Simulation summary

PET-OMat-S (machine-learned potential) gives orthorhombic Y6Ir3CoNi2Zn3 (space group Imm2) a mean atomic volume of 19.5 Å³/atom. r²SCAN predicts that a neutral C interstitial defect (C(i)) in cubic Ti3AuH3 (space group Pm-3n) (28-atom cell, μi = μi(pure element)) has a formation energy E_f of 1.96 eV. r²SCAN gives a neutral O interstitial defect (O(i)) in trigonal CsAgZrF6 (space group P312) (27-atom cell, μi = μi(pure element)) (remark: doubtful) a formation energy E_f of 1.69 eV. r2SCAN+D3(BJ) predicts that the (010) monoclinic Ti2WCu4Al surface (space group P21/m) (8.4 Å thick) has a DOS within ~0.2 eV of EF of 0.620 states/eV per atom. r²SCAN gives RbAgO2 (space group C2/c) a formation energy per atom of -0.75 eV atom⁻¹. PBEsol gives tetragonal CsTl2NbTe4 (space group I-42m) a mean atomic volume of 37.8 Å³/atom. PBEsol gives monoclinic Pb4HgSe5 (space group C2/m) a formation energy per atom of -0.44 eV atom⁻¹. WC predicts that monoclinic Hf2ZrVMn2Si4 (space group Cm) (remark: doubtful: it includes the strain energy of another functional's geometry) has a formation energy per atom of -0.66 eV atom⁻¹.